First-principles data

Task: estimate the PBEsol ΔSCF on r2SCAN+rVV10 geometries result for a surface Al atom (bonded to F and 4 O, and to F of the adsorbate; 1.9 Å below the adsorbate-free surface's top heavy atom) beside intact adsorbed hexafluorobutadiene on non-crystalline Al2O3 carrying 7.2 fluorine atoms per nm² of surface (at a coverage of 0.90/nm²) (remark: its lab check passed, but had no case like this; one small patch, and a learned potential made the glass; the surface is metastable, as it has a lower form).
Answer: Al 2p3/2 core-level shift with respect to the substrate line 0.80 eV